Computed values

Q: What does DFT (r2SCAN) give for AgIn3 (P4/mmm)?
A: The computed band gap is 0.00 eV.

Task: estimate the DFT (r2SCAN) result for Mn3Ir (P4/mmm).
Answer: interband ε2 (3 eV) 19 and interband ε2 (5 eV) 11